First-principles data

Calculations on the elementary step SiIOCH(CH2N(CH3)2)(CH3)* → SiI* + dmap* over Si-terminated NiSi2(111) (dmap: 1-dimethylamino-2-propoxide) with harmonic transition-state theory on RPBE//rev-vdW-DF2 yield a log10 of the forward rate constant in s⁻¹ at 200 °C of 10.1, a log10 of the forward rate constant in s⁻¹ at 300 °C of 10.6, a log10 of the forward rate constant in s⁻¹ at 400 °C of 10.9 and a log10 of the reverse rate coefficient in s⁻¹ per surface site at 300 °C, for unit coverages of the reacting species of 6.7.